Simulation summary

At the DFT (r2SCAN) level, YMg9Zn3 in C2/m shows an electronic DOS at the Fermi energy of 0.30 per eV per atom.
According to DFT (r2SCAN), V7As4 in C2/m has an electronic DOS at the Fermi energy of 0.65 per eV per atom.
According to r2SCAN+rVV10, PdHBr4 in C2/c has an electronic DOS at the Fermi energy of 0.28 per eV per atom.
According to DFT (r2SCAN), BaPt4Ge12 in Im-3 has an electronic DOS at the Fermi energy of 0.51 per eV per atom.